Q: What does r2SCAN+U shifted to the HSE06 gap give for TlCeCr2O8 [C2/m]?
A: The refractive index at 589 nm in a direction 16° from the a axis is 1.96, the n(589 nm) at 13° from c is 2.04 and the principal refractive index at 589 nm (3° from b) is 2.04.

Task: estimate the r2SCAN+rVV10 shifted to the HSE06 gap result for Cs₂PdBr₂F₄ [#139].
Answer: refractive index n (λ = 589 nm) 3.91